Simulation summary

Within r2SCAN-D4//ωB97X-D3(BJ), gaseous TiO(OH) (name: hydroxooxotitanium) (remark: not checked against measurements; a ground state's spin is unsure) is found to have an EA_adiab of 1.22 eV.